Calculated properties

| compound | symmetry | case | method | remark | result |
|---|---|---|---|---|---|
| HgSb4 | No. 14 | - | SCAN | doubtful: it includes the strain energy of another functional's geometry | formation energy per atom 0.09 eV per atom |
| MnP-type PdSi | - | (100) facet, d_slab = 8.3 Å | WC | - | density of states within about 0.2 eV of the Fermi energy 0.371 states/eV per atom |
| NaLiNb2O6 | R3 | - | r2SCANh | - | calculated band gap 5.28 eV |
| Ca3WO6 | No. 14 | Cl dopant on an O site (ClO) (site 3 of 3), 4.17% Cl-doped | DFT (PBEsol) | doubtful | net spin magnetic moment per cell 0.475 Bohr magnetons; largest atomic spin magnetic moment 0.119 Bohr magnetons |
| Ga4As2BrCl | No. 6 | - | DFT-LDA | - | formation energy per atom -0.32 eV per atom |
| alpha-HAlO2 | - | (010) facet, d_slab = 4.3 Å | DFT (PBE) | - | CBM depth below vacuum 4.58 eV |
| TaTi4C5 | No. 166 | N dopant on a C site (NC) (site 2 of 3), 20% N-doped | DFT (PBEsol) | - | density of states within about 0.4 eV of the Fermi energy 0.281 states/eV per atom |
| Zn2Ti3O8 | No. 166 | (0001) facet, d_slab = 4.7 Å | RPBE | - | calculated band gap 2.69 eV |
| rock-salt LiF | - | neutral missing Li atom (VLi), calculated in a cell of 32 atoms | DFT (PBEsol) | - | mean radial displacement of the defect's first coordination shell (positive outward) 0.092 Å; maximum host-atom displacement 0.092 Å |
| RbAuBr3 | No. 12 | (010) facet, d_slab = 11.2 Å | DFT (PBE) | - | surface energy 0.10 J/m2 |
| Sn2AsPCl2 | No. 6 | 2D form, 3-layer slab | PBEsol+D3(BJ) | doubtful | CBM depth below vacuum 4.05 eV |
| RuCo3Si8 | No. 65 | - | DFT (PBEsol) | - | cell volume per atom 13.1 Å3/atom |